DFT results

[HSE] diamond cubic elemental silicon in Fd-3m, substitutional iron, charge +1, spin 3/2, about Cs symmetry, nucleus: Si with 4 Si at 2.35 to 2.38 Å, 3.92 Å from the atom with the most spin (remark: not fully relaxed; may be spin-contaminated; not a gapped ground state in this method; sensitive to the k-mesh): net spin on the atom (in its Voronoi cell) = 0.006 electrons, net s spin on the atom (in its PAW sphere) = 0.002 electrons, net p spin on the atom (in its PAW sphere) = 0.005 electrons, net d spin on the atom (in its PAW sphere) = -0.001 electrons